Calculated properties

## NiSi [Pnma], randomly placed Rh atoms on Ni sites, 12.0 per 100 lattice sites, or 24% of the Ni sites
PBEsol results
remark: a cell changed shape, which a film might not allow
theoretical density: 6.56 g cm⁻³
(V − V_perfect)/V_perfect at equal number of lattice sites (uncertainty ≥ 0.5 pp): 4.2 %

## am-Al2O3 with a surface OH concentration of 7.2 per nm², N atom (bonded to C and Mo; accepting an H bond from O; one of 2 alike) of intact adsorbed Mo(NtBu)2(NMe2)2, at a coverage of 0.45/nm²
PBEsol ΔSCF on r²SCAN+rVV10 geometries results
remark: not checked against measurements; one small patch, and a learned potential made the glass; the surface is metastable, as it has a lower form; at best metastable, as a reacted form is lower; a bond of the surface opens
core-level N 1s binding-energy shift (relative to N bonded to C and Mo in gaseous Mo(NtBu)2(NMe2)2): 0.73 eV

## aluminum nitride, carbon-magnesium pair (C_N–Mg_Al), charge +1, spin 1/2, about C1 symmetry, nucleus: Mg with 3 N at 1.99 to 2.05 Å and 1 C at 2.37 Å, part of the defect, 2.37 Å from the atom with the most spin
DD-PBE0 on HSE06 geometries results
remark: this charge is never the stable one; the isotropic part lacks core polarization
A_iso(²⁵Mg): -4.51 MHz
b(²⁵Mg) = (A∥ − a)/2: -1.56 MHz

## aqueous conversion of [Fe(C6H15NO3)(H2O)5]³⁺ (octahedral, sextet, ligand bound by 1 alcohol O, protonated at alcohol O ×2 and amine N) to [Fe(C6H15NO3)(H2O)4]³⁺ (octahedral, sextet, ligand bound by 1 alcohol O and 1 alcohol OH, protonated at alcohol O, amine N and coordinated alcohol O), balanced by liquid water; ligand, in any protonation state: triethanolamine
ωB97M-V/SMD//B3LYP-D4 with no outer waters results
remark: not checked against measurements
standard free energy change ΔG° at 25 °C: 15.6 kJ/mol

## SiO2 on Si0.5Ge0.5(001) strained to Si, Ge atom (bonded to 2 Si at 2.36 to 2.38 Å and 2 Ge at 2.42 to 2.43 Å; 3.3 Å from the defect's centre; 7.6 Å into the Si0.5Ge0.5 from the other interface) at interstitial H (charge +1; 8.3 Å into the Si0.5Ge0.5 from the interface) in a stack
HSE06 ΔSCF results
remark: atoms' shifts narrowly missed their lab check; one small model of the interface; the alloy is an ordered stand-in
Ge 2p CLS vs. the same atom with the defect absent: 0.40 eV

## surface reaction C2H4* → CH2CH* + H* over θ-CuAl2(101) (Al/Cu termination)
harmonic transition-state theory on optB88-vdW//rev-vdW-DF2 results
remark: the same calculation in rev-vdW-DF2 missed its lab check on barriers
lg(k_fwd/s⁻¹) at 200 °C: 0.8
lg(k_fwd/s⁻¹) at 300 °C: 2.9
lg(k_fwd/s⁻¹) at 400 °C: 4.4
base-10 logarithm of the per-site reverse rate constant in s⁻¹ at 300 °C and unit coverages: 2.3
log10 γ at 300 °C, γ = reaction probability per gas-surface collision: -8.9

## adsorbate-free W(110), C atom (in C10H9ClHf; bonded to 2 C and Hf, and to 2 W of the surface) of reacted HfCp2Cl2 (split into C10H9ClHf (on W), H (on W) and Cl (on W)), at a coverage of 0.88/nm²
PBEsol ΔSCF on r²SCAN+rVV10 geometries results
remark: not checked against measurements; other products may be lower
core-level C 1s binding-energy shift (relative to C bonded to H, 2 C and Hf in gaseous HfCp2Cl2, after adding the adsorbate-free surface's work function): -1.26 eV

## Σ9 (221)[1-10] symmetric tilt grain boundary in fluorite CoSi2 with P at the Co site, solute coverage 2.36 atoms/nm²
r²SCAN + Landauer transport results
remark: this method missed its lab check on pure metals' clean boundaries; the solute hardly binds there; the solute's site lies off the boundary plane; may not be converged
segregation-induced change in GB specific resistance: 0.050 fΩ m²
areal resistance: 2.03 fΩ m²
⟨R⟩, average electron reflection probability: 62.3 %
conductance per area from the Landauer formula: 0.3063 ×10¹⁵ S/m²

## monoclinic HfO2(-111), initially bare, with O replaced by S at 3.1 per nm², recoil ejection of HfS from the surface, single trajectory, E_recoil = 17.27 eV, HfS with its bridging ligands kicked collectively along the outward normal, 4 Hf–O + 1 Hf–S + 1 S–Hf bonds to the surface, Hf depth 1.48 Å below the top atom, cell area 1.31 nm², 0 K
r²SCAN molecular dynamics results
remark: may be off, as the trajectory didn't conserve energy well
ΔE_pot(t = 14.43 fs): 1.88 eV
ΔE_pot(t = 29.12 fs): 3.97 eV
ΔE_pot(t = 42.4 fs): 5.74 eV
ΔE_pot(t = 60.1 fs): 7.99 eV
ΔE_pot(t = 80.83 fs): 9.75 eV
ΔE_pot(t = 107.83 fs): 11.11 eV

## amorphous SiO2 surface model (OH coverage = 4.1 nm⁻²), band of the O-H stretch of hydrogen-bonded OH bonded to Ru and Si (one mode per cell) at the reacting site before the step O-H* + O-Ru(C5H5)* → (O)2Ru* + CpH (earlier: RuCp2 binds at O-H and loses Cp as CpH), 1.5 nm² supercell
r²SCAN+rVV10 results
remark: one small patch, and a learned potential made the glass
average interatomic distance in the bonds that stretch: 0.985 Å
Cartesian interatomic force constant along the bond: 38.5 eV/Å²
dHB(H···O): 1.79 Å

## NiAl [Pm-3m], free-standing 1.94 nm diameter [110] nanowire, 102 atoms per repeat, as Al51Ni51, 300 K, current along the wire
RPBE on rescaled r²SCAN geometries results
remark: not checked against measurements
Sharvin conductance: 22.3 G₀
conductance per unit cross-section in the ballistic limit: 0.563 ×10¹⁵ S/m²
ratio of ballistic conductance per cross-sectional area to that of the bulk: 0.564
fraction of bulk conductivity at the same constant scattering time: 0.333

## GaN(10-10) terminated with one F per top Ga and one H per top N, after adsorption of 6.1 HF per nm², removal of one surface atom as GaF3(g), surface unit cell of 0.99 nm²
r²SCAN+rVV10 results
remark: not checked against measurements; a rebuilt layer, which a real surface needn't reach; an upper bound
lowest removal energy found among the sites, with any ligands supplied by the surface: 2.37 eV

## amorphous oxide with a metal composition of In:Ga:Zn = 1:2:1, Zn atom (with a share of the trapped electrons; neighbours O at 1.97, 2.02 and 2.22 Å; nearest metal Ga at 2.44 Å; 2.02 Å from the defect) at an O vacancy with one H 2.4 Å away (charge -1; as H on metal; the missing O was bonded to 3 Ga; the metals nearest to the vacant site are Ga at 1.4 Å, Zn at 2.0 Å, Ga at 2.3 Å, Zn at 3.0 Å and Ga at 3.2 Å)
r2SCAN results
remark: such values missed their lab check; a learned potential made the glass; metals trap two of the electrons, and in HSE06 such forms are almost never as stable as charge +1; the sign means little, as η is near 1
electric quadrupole interaction constant C_Q(⁶⁷Zn): -28.4 MHz
electric-field-gradient (EFG) asymmetry η: 0.91

## the aqueous equilibrium [Hf(H3SiO4)(OH)5]²⁻ + H4SiO4 ⇌ [Hf(H3SiO4)2(OH)4]²⁻ + H2O, ligand, in any protonation state: silicate
LC-ωPBE-D3(BJ)/SMD//B3LYP-D4 with no outer waters results
remark: not checked against measurements, and ωB97M-V/SMD's mean absolute error on binding constants is 9.3 log units
decimal logarithm of the equilibrium constant K at 25 °C: 7.5

## monoclinic zirconia [P2_1/c], hafnium-oxygen pair (Hf_Zr–O_i), charge +1, spin 1/2, about C1 symmetry, nucleus: Zr with 8 O at 2.07 to 2.58 Å, 2.58 Å from the atom with the most spin
HSE06 results
remark: this charge is never the stable one; the isotropic part is numerically unsure by about 3 MHz; the isotropic part lacks core polarization
zirconium-91 principal hyperfine coupling (smallest in magnitude): 3.13 MHz
intermediate-magnitude principal value of the ⁹¹Zr hyperfine tensor: 3.29 MHz
A(⁹¹Zr) principal value (largest in magnitude): 3.50 MHz

## three-step thermal Ir ALD (Ir(C2H4)2(acac) → O2 → H2) on Ir(100), doses: 10 Pa for 2 s then 100 Pa for 10 s then 100 Pa for 10 s, with 5 s purges, acac: acetylacetonate
a mean-field microkinetic model on optB88-vdW//rev-vdW-DF2 (worse than guessing on published processes) results
remark: this model missed its lab check; the precursor already loosens a ligand as it lands; the model has no sink for the precursor's carbon, so any that stays limits growth; self-limited growth
net areal density of Ir atoms added per cycle at 100 °C: 1.7 atoms/nm²
net areal density of Ir atoms added per cycle at 200 °C: 1.6 atoms/nm²
net areal density of Ir atoms added per cycle at 300 °C: 1.6 atoms/nm²

## Mn at the coincidence interface between Ru(0001) and bilayer graphene, Ru-site substitution (most open site), one solute atom every 0.82 nm², 13:16 lattice match of surface cells, rotated 13.9°, graphene under -1% and -1% strain
r²SCAN+rVV10 results
remark: not checked against measurements; an idealized interface, with no sites tried inside the graphene
segregation energy relative to a substitutional site in bulk Ru (negative = favorable segregation): -0.70 eV

## substrate-free Hf0.5Zr0.5O2 film with a thickness of 6 cation layers, cut parallel to the (001) plane of the polar Pca21 crystal, P along c, Hf/Zr alternating planes, 1×2, +P face capped with 2 OH⁻ and −P face with 2 H⁺, 2×Sm_Hf and 1×V_O per 53 Å² cell, dopants in the topmost cation layer at the H⁺-capped −P face
r²SCAN on r²SCAN+rVV10 geometries results
remark: not checked against measurements; includes a lasting rearrangement of the host
samarium dissolution energy (bixbyite Sm2O3 in, monoclinic HfO2 out): -0.485 eV per Sm

## SiO2 on fully strained Si0.75Ge0.25(001) (a∥ = a_Si), Si dangling bond (backed by two Si and one Ge, a centre of the Pb family) near the interface, 0.9 Å into the Si0.75Ge0.25 from interface 1, total charge 0, reaction: Si-F + H2O → Si-OH + HF
r²SCAN + transition-state theory with a kT/h prefactor results
remark: one path at one site in one model; the reactants have a lower arrangement; not checked against measurements
log10(kf/s⁻¹) with zero-point energy correction at 125 °C: 2.8
log10(kf/s⁻¹) with zero-point energy correction at 400 °C: 7.2

## a-SiO2/a-InGaZnO4 stack, W on Ga's site with added H (charge +4; 6.8 Å into the amorphous InGaZnO4 from the interface; nearest its centre are O at 1.1 Å, H at 1.6 Å and W at 1.6 Å) in a stack
PBEsol on HSE06 geometries results
remark: atoms' shifts narrowly missed their lab check; one small model of the interface; includes a wider rearrangement of the stack; an unsure alignment
initial-state contribution to the defect-induced O 1s binding-energy shift of an atom 4.0 Å from the defect's center: 0.80 eV
initial-state contribution to the defect-induced Zn 2p binding-energy shift of an atom 4.2 Å from the defect's center: 0.92 eV
initial-state contribution to the defect-induced Zn 2p binding-energy shift of an atom 4.4 Å from the defect's center: 0.76 eV
initial-state contribution to the defect-induced Ga 2p binding-energy shift of an atom 4.5 Å from the defect's center: 0.70 eV
initial-state contribution to the defect-induced O 1s binding-energy shift of an atom 4.9 Å from the defect's center: 0.67 eV

## P_Ir at the IrAl(110)/α-quartz SiO2(0001) coincidence interface with O-terminated SiO2, on the most strongly compressed Ir site, 1.27 nm²/solute, 10:6 matched surface cells, rotated 0°, SiO2 strained by 1.4%/-0.6%
r2SCAN results
remark: not checked against measurements; an idealized interface, with no sites tried inside the SiO2; the partner has distorted; the host has moments that may be an artifact
segregation energy from substitutional solution in the IrAl bulk (negative when the solute is bound): -2.88 eV

## aqueous oxidation of the Si-Sb bond of SiH2(OH)-SbH2 (a cluster model of antimony-doped silicon) by peracetic acid, microsolvated by 3 additional H2O, c(etchant) = 1 mol/L, oxidation in multiple steps
PBE0-D3(BJ)/SMD//B3LYP-D4 results
remark: this method missed its lab check
log₁₀(k_TST/s⁻¹) per bond (25 °C, [etchant] = 1 M): -0.2

## TiN(100) slab, initially bare, with I surface coverage of 5.6 atoms per square nanometre, reaction 1/2 I2(g) → I(surface), surface unit cell of 0.71 nm²
rev-vdW-DF2//r²SCAN+rVV10 results
remark: not checked against measurements
ΔEr averaged over coverage from 0 to this value: -1.58 eV
interval-averaged reaction energy (coverage from 2.8/nm² to the current coverage): -1.48 eV

## SiC [F-43m], In on Si's site at the C core of the Lomer edge dislocation, Burgers vector 1/2⟨110⟩, line along ⟨110⟩, glide plane (001), core structure: 5/7 ring, one defect per 12.3 Å of line
HSE06 on r²SCAN geometries results
remark: not checked against measurements; the crystal between the cell's cores is strongly sheared
most stable charge state at the dislocation core with the Fermi level at mid-gap: -1 e
lowest-formation-energy charge state in the bulk crystal, EF at midgap: -1 e
charge transition level ε(+1/0) in the bulk, relative to the VBM: 0.03 eV
charge transition level ε(0/-1) in the bulk, relative to the VBM: 0.47 eV

## aqueous [Ce(C3H6NO2)(H2O)7]²⁺, capped square antiprismatic, doublet, ligand bound by 1 amine N and 1 carboxyl O; ligand, in any protonation state: L-alaninate
B3LYP-D4/C-PCM with 12 explicit outer waters results
average Ce–O(carboxyl) bond length: 2.461 Å
mean cerium–amine nitrogen bond length: 2.686 Å
d_avg(Ce–OH₂): 2.652 Å
no. of H-bonds donated to outer H₂O: 14
number of hydrogen bonds donated to the solute by outer-shell water molecules: 7

## tetragonal hafnium silicate [I4_1/amd], manganese dopant on a hafnium site, spin-polarized, total moment 3 μB at charge state 0 and 4 μB at charge state -1
DD-r²SCAN results
remark: from an extrapolated curve; such barriers missed their lab check, and real ones can be far lower
hole capture barrier Eb (classical, CCD, initial charge state q = -1): 0.07 eV

## amorphous oxide with a metal composition of In:Ga:Zn = 4:1:1, O atom (neighbours Ga at 1.83 Å (which has 4 O), In at 2.06 Å (5 O), In at 2.11 Å (5 O); 2.66 Å from the defect) at an O vacancy (charge +2; the missing O was bonded to 2 In and 1 Ga; nearest metals In at 2.3 Å, Ga at 2.6 Å, In at 2.8 Å, Zn at 3.0 Å and In at 3.8 Å), broadened by 1 eV, energy scale aligned to the experimental peak of ZnO
r²SCAN with half a core hole results
remark: such values missed their lab check; a learned potential made the glass
O K-edge XANES onset energy at σ = 0.25 Mb: 531.72 eV
centre of gravity of the oxygen K-edge X-ray absorption spectrum over 528–548 eV: 538.67 eV
position of the 1st of 2 absorption peaks at the O K edge: 533.5 eV
energy of the 2nd of 2 maxima in the oxygen K-edge X-ray absorption spectrum: 539.1 eV

## a-GaZnO (Ga:Zn = 1:1), O atom (bonded to 1 Ga and 2 Zn; 2.86 Å from the defect) at interstitial H (charge -1; as H on metal; nearest metals Ga at 1.6 Å, Zn at 1.7 Å, Zn at 2.7 Å, Ga at 2.7 Å and Ga at 3.2 Å)
r2SCAN results
remark: such values missed their lab check; a learned potential made the glass; usually not the lowest form at this charge; includes a lasting rearrangement of the glass
¹⁷O quadrupolar coupling constant C_Q: 4.80 MHz
electric-field-gradient (EFG) asymmetry η: 0.55

## orthorhombic Nb5B6 [Cmmm], a < b setting
LAK results
remark: not checked against measurements
SF, summed over both spins: 24.2 Å⁻²
mean Fermi velocity vF: 6.62 ×10⁵ m/s
Fermi-level DOS per atom: 0.265 states/(eV atom)

## thermal ALD of MoSi2 on Mo/Si-terminated tetragonal MoSi2(110) from MoO2Br2, then Si2H6, doses: 10 Pa for 2 s then 100 Pa for 10 s, with 5 s purges
a mean-field microkinetic model on r²SCAN+rVV10//rev-vdW-DF2 (worse than guessing on published processes) results
remark: this model missed its lab check; some by-products' volatility is assumed; no growth of MoSi2, with solid SiO2 favoured; that may be false, as this functional puts deposition too far uphill; not yet steady
net areal density of Mo atoms added per cycle at 200 °C: 0.015 atoms/nm²
net areal density of Si atoms added per cycle at 200 °C: 0.030 atoms/nm²

## pristine MgO(100), ordered monolayer of the carboxylic acid C13H26O2 (R-COOH → RCOO* + H*, R = dodecyl, H* on a surface anion), 3.79 molecules/nm², 1 per cell
r²SCAN+rVV10 on rev-vdW-DF2 geometries results
remark: this kind of calculation missed its lab check; such changes were mostly too negative
coating-induced vacuum level shift without band bending: 0.94 eV

## amorphous InGaZnO4 surface model (OH coverage = 6.9 nm⁻²), band of the bend of OH bonded to Ga and In (the higher in wavenumber of 2 such; one mode per cell) at the reacting site before the step O-SiH3* + H2O → O-SiH2(OH)* + H2 (earlier: SiH3(NiPr2) binds at O-H and loses NiPr2 as HNiPr2), 1.2 nm² supercell
rev-vdW-DF2 results
remark: not checked against measurements; one small patch, and a learned potential made the glass
IIR per cell (E ⊥ surface): 4.0 km/mol